hexagonal S2Ti (space group No. 194) (at 4 GPa) was studied in PW91 (remark: doubtful: it includes the strain energy of another functional's geometry), where its enthalpy relative to the P42/nmc structure equals -157.4 meV/atom.

Within MACE-MPA-0 (machine-learned potential), cubic HfO2 (at 8 GPa) is found to have an enthalpy relative to the P42/nmc structure of 11.70 meV/atom.